First-principles data

compound  case  theory  nearest-neighbour Pd–As distance, charge state +1 [Å]  distance of the Pd atom from the lattice site, charge +1 [Å]  nearest-neighbour Pd–As distance, charge state 0 [Å]  distance of the Pd atom from the lattice site, charge 0 [Å]  nearest-neighbour Pd–As distance, charge state -2 [Å]  distance of the Pd atom from the lattice site, charge -2 [Å]
luzonite Ga3AlAs4  palladium-for-aluminum substitution (PdAl), alloy with ordered site occupancies  HSE06  2.40  0.24  2.40  0.26  2.43  0.01